| formula | system | functional | entropy relative to the separated reactants at 298 K and 1 bar [J/(mol K)] | Hirshfeld fragment charge (first reactant) [e] | net unpaired spin population on the atoms from the first reactant |
|---|---|---|---|---|---|
| prereaction complex for gas-phase formation of RhH(SH)Cl(CO) from RhCl(CO) and H2S by oxidative addition (OA) | triplet spin state | ωB97X-D3(BJ) | -112.1 | -0.19 | 1.88 |